Calculated properties

With RPBE, we obtain for oxygen adsorbed on Co(0001) at a coverage of 0.25 monolayer (remark: the added element's arrangement is assumed) a d-band centre of top-layer Co relative to the Fermi level of -1.46 eV.